formula & symmetry & system & method & ordering energy ΔE$_{ord}$ from a machine-learned interatomic potential, in cells optimised with that potential and not with DFT [meV/atom] \\
\hline
Cu$_2$CdGeTeS$_3$ & No. 8 & pair: S Te & a learned potential, in random cells that it relaxed and DFT didn't & 4 \\
stannite Cu₂HgSnTe₄ & - & pair: Cu Hg & a learned potential, in random cells that it relaxed and DFT didn't & 14 \\
Na2MgIn & F-43m & pair: In Mg & a learned potential, in random cells that it relaxed and DFT didn't & 26 \\
AgMg2GaS4 & I-42m & pair: Ag Mg & a learned potential, in random cells that it relaxed and DFT didn't & 38 \\